Computed values

compound	system	method	shift of the vacuum level by the adsorbate (relative to the adsorbate-free surface) [eV]
low-cristobalite SiO2 (101) facet terminated by single silanols at 4.9/nm²	intact adsorbed AlMe2(OiPr), coverage 0.61 per nm²	r²SCAN on r²SCAN+rVV10 geometries	-0.14